First-principles data

compound & symmetry & method & 400–700 nm absorption cross section per volume of a sphere in water in the small-particle limit [μm²/μm³] & 700–1350 nm absorption cross section per volume of a sphere in water in the small-particle limit [μm²/μm³] \\
\hline
Y2ScAu3 & P4/mmm & r2SCAN & 28 & 7.2 \\